Simulation summary

compound & space group & functional & mean interband ε2 from 800 to 2500 nm \\
\hline
FeV₂B₂ & P4/mbm, No. 127 & r2SCAN & 42 \\